Simulation summary

Within ωB97M-V/SMD//B3LYP-D4, Si-Si scission by HF(aq) (Si model cluster: SiH2(OH)-SiF3) (explicit solvation by 3 further H2O, 1 mol dm⁻³ etchant, by an associative mechanism) (remark: this method missed its lab check) is found to have a ΔGPC relative to isolated reactants (T = 25 °C) of -109.0 kJ/mol. tetragonal (P42/nmc) ZrO2 with La on 6.25% of the cation sites and compensating vacancies on 1.56% of the O sites (clamped to the polar phase's (001) plane at -3% biaxial strain, in its own lowest orientation, one quasi-random Zr30La2O63 cell) was studied in r2SCAN+rVV10, where its mean qB(La) equals 2.14 e, its mean qB(Zr) equals 2.69 e and its mean qB(O) equals -1.35 e.